DFT results

compound	symmetry	method	refractive index	birefringence Δn	expt.
spinel magnesium thioaluminate	-	r2SCAN, of the electrons alone	2.255	0.000	-
Cs3TlF6	P21/c	r2SCAN, of the electrons alone, at long wavelengths	1.510	0.005	-
KBiF6	P42/mcm	r2SCAN, of the electrons alone, at long wavelengths	1.434	0.006	-
NaCa$_{4}$(BO$_{3}$)$_{3}$	Pm, monoclinic	r2SCAN, of the electrons alone, at long wavelengths	1.719	0.042	-
boron oxide	I$\bar{4}$3d, cubic	r2SCAN, of the electrons alone, at long wavelengths	1.712	0.000	B2O3 (amorphous, glass): refractive index = 1.447 (at 589 nm); B2O3 (hexagonal, P3121): size of the birefringence = 0.033
double perovskite La$_{2}$MgSnO$_{6}$	-	r2SCAN, of the electrons alone, at long wavelengths	2.057	0.036	-
RuAsTe	P21/c	r2SCAN, of the electrons alone, at long wavelengths	4.593	0.229	-
La$_{3}$O$_{4}$Br	P4/mmm, tetragonal	r2SCAN, of the electrons alone, at long wavelengths	2.019	0.156	-
PmTaO4	P2/c	r2SCAN, of the electrons alone, at long wavelengths	2.080	0.109	-
PaO$_{2}$(IO$_{3}$)	Pmn2$_{1}$, orthorhombic	r2SCAN, of the electrons alone, at long wavelengths	1.982	0.301	-
AgCd$_{2}$InS$_{4}$	Pmn2$_{1}$, orthorhombic	r2SCAN, of the electrons alone, at long wavelengths	2.421	0.022	-
KNa$_{5}$Te$_{2}$F$_{2}$	P4/mmm, tetragonal	r2SCAN, of the electrons alone, at long wavelengths	1.914	0.030	-
MgZn(SeCN)$_{4}$	P1, triclinic	r2SCAN, of the electrons alone, at long wavelengths	1.767	0.315	-
ferroelectric sodium nitrite	-	r2SCAN, of the electrons alone	1.479	0.289	refractive index = 1.3395 (single crystal, at 1065 nm, least principal value)
Au3ScBr6	P312	r2SCAN, of the electrons alone, at long wavelengths	2.119	0.343	-
cesium zirconate	Cmcm, orthorhombic	r2SCAN, of the electrons alone, at long wavelengths	1.825	0.065	-